First-principles data

ordered CdGeAs$_{1.5}$P$_{0.5}$ (C2, #5), elements: Cd and Ge by r2SCAN+rVV10 => energy cost of the most favourable interchange of one cadmium atom and one germanium atom 1.31 eV